compound	space group	system	method	electron effective mass [m_e]
CdMgO6Sn2	R3, #146	-	GGA-PBEsol	0.21
LuO3Y	P3m1, #156	+1.5% isotropic strain within the (0001) plane	GGA-PBEsol	0.41
HfO8Ti2Zr	C2/m, #12	+1% isotropic strain within the (100) plane	r²SCAN	1.02
CdHgMgSe3	P3m1, #156	-1.6% isotropic strain within the (11-20) plane	PBEsol+D3(BJ)	0.05
LaYAl2O6	Imm2	-	AM05	0.82
BaSrHfZrO6	Pmmm	+0.5% uniaxial strain along [001]	GGA-PBEsol	0.48
GeO8Ti3	P312, #149	-1.5% [0001] uniaxial strain	DFT-LDA	1.44
Sr3Si2As4	C2/c	-	LAK	0.46